Computed values

At the LDA level, Ni2CuSn [Fm-3m] (at 4 GPa) shows a calculated VBM–CBM gap of 0.0 eV.

According to GW (G0W0@HSE06), BaGe3O4 [P-62c, #190] (+2.4% (10-10) biaxial strain, out-of-plane dimension fixed) has a calculated VBM–CBM gap of 3.8 eV.

According to MS0, MgIn2SiN4 [I-42m, #121] has a calculated VBM–CBM gap of 1.6 eV.

At the HSE12s level, Mn3HgS4 [Pmm2, #25] (remark: not the ground state) shows a calculated VBM–CBM gap of 1.7 eV.

According to HSE06, Cd3PtGa3Ge2 [P-62m, #189] has a calculated VBM–CBM gap of 0.0 eV.

Experimentally, unstrained BaAl2O4 (P63) has a band gap of 5.8 eV (approximate). At the B3PW91 level, high-temperature hexagonal BaAl2O4 (uniaxially strained by +2.4% along [0001], zero transverse strain) shows a calculated VBM–CBM gap of 5.9 eV.

According to PBEsol, Ga3Al3As2Sb4 [P3m1, #156] (-2.4% isotropic strain within the (10-10) plane) has a calculated VBM–CBM gap of 0.0 eV.

At the HSE06 level, MgHg4S4Se [Imm2] shows a calculated VBM–CBM gap of 0.8 eV.

At the r2SCANh level, NaCu2VS4 [P-42m, #111] (uniaxially strained by +2.4% along [110], zero transverse strain) shows a calculated VBM–CBM gap of 1.8 eV.

According to HSE06, Zr2TiCo2Si3 [Cmc21] (+2% biaxial strain in the (001) plane) has a calculated VBM–CBM gap of 0.0 eV.

At the r2SCAN+D3(BJ) level, Au5Al [P4/mmm, #123] (+1.6% (001) biaxial strain, out-of-plane dimension fixed) shows a calculated VBM–CBM gap of 0.0 eV.

At the optB86b-vdW level, NbW2Pt2Al4 [C222, #21] (at 2 GPa) shows a calculated VBM–CBM gap of 0.0 eV.

At the rVV10 level, SnHfMoS6 [P3m1, #156] (at 6 GPa) shows a calculated VBM–CBM gap of 0.0 eV.

According to r2SCAN+SOC, Zn5Al2 [I4/mmm, #139] (at 2.5 GPa) has a calculated VBM–CBM gap of 0.0 eV.

According to M06-SX, C2Br6Zn [P21/c, #14] (at 2 GPa) has a calculated VBM–CBM gap of 3.8 eV.

Experiment gives S (Fddd) at ambient pressure a band gap of 2.5 eV. According to LDA, S [P42/mnm] (at 4 GPa) has a calculated VBM–CBM gap of 0.0 eV.

At the r2SCAN level, HfFe4Zr [F-43m, #216] (fixed HfFe4Pd cell) shows a calculated VBM–CBM gap of 0.0 eV.

At the LDA level, LaCoGe [P4/nmm, #129] (fixed LaCoSi cell) shows a calculated VBM–CBM gap of 0.0 eV.

According to HSE06, RbLi3Ga4H4 [Pm, #6] has a calculated VBM–CBM gap of 0.7 eV.

According to r2SCAN, LaCuSi [P4/nmm] has a calculated VBM–CBM gap of 0.0 eV.

At the HSE06 level, InScAl2N4 [P3m1, #156] shows a calculated VBM–CBM gap of 2.7 eV.

According to evGW0@r2SCAN, AgLiCdSiS4 [I-4, #82] has a calculated VBM–CBM gap of 3.3 eV.

At the HSE06+D3 level, Al6Se5S [P3m1, #156] (+3% isotropic strain within the (0001) plane) shows a calculated VBM–CBM gap of 1.9 eV.

At the LDA level, Au2PbGa2 [P63/mmc, #194] shows a calculated VBM–CBM gap of 0.0 eV.

At the HSE06 level, Ti4IrNi3 [R-3m, #166] (-0.8% isotropic strain within the (0001) plane) shows a calculated VBM–CBM gap of 0.0 eV.

At the r2SCAN-L level, Ir2Co7Ni [P3m1, #156] (at 10 GPa) shows a calculated VBM–CBM gap of 0.0 eV.

According to optB86b-vdW, pyrite-type SiN2 (+2.4% (001) biaxial strain, out-of-plane dimension fixed) has a calculated VBM–CBM gap of 5.0 eV.

At the r2SCAN level, Rb5LiSbAs [R3m] shows a calculated VBM–CBM gap of 0.9 eV.

According to LDA, ZnGeTe2 [P4/mmm, #123] has a calculated VBM–CBM gap of 0.0 eV.

According to HSE06, Ag2CuF4 [Cmce, #64] has a calculated VBM–CBM gap of 2.6 eV.

At the r2SCAN level, Y2Cu4As5 [I4/mmm, #139] (uniaxially strained by +1.6% along [110], zero transverse strain) shows a calculated VBM–CBM gap of 0.0 eV.

According to r2SCAN+SOC, In6O [R-3m, #166] has a calculated VBM–CBM gap of 0.0 eV.